Computed values

Compound, Symmetry, Case, Theory, Remark, Result
Cr3V3Ge2, R32, "(10-10) surface, 7.5 Å slab", PBEsol, -, N(E) within ~0.2 eV of EF 0.970 states/eV per atom
InMg2SrGe, I4mm, "(100) surface, 6.8 Å slab", r²SCAN+SOC, -, N(E) within ~0.2 eV of EF 0.440 states/eV per atom
Ti2HfSb, Cmcm, "(110) surface, 7.6 Å slab", r2SCAN, -, N(E) within ~0.2 eV of EF 1.224 states/eV per atom
Al4GaFe5, P4/mmm, -, HSE06, "doubtful: the run may have ended in a false, metastable or unconverged electronic or spin state", N(E) within ~0.2 eV of EF 0.323 states/eV per atom; spin polarization ratio near the Fermi energy -43.72 %; maximum spin magnetic moment on a single atom 2.482 Bohr magnetons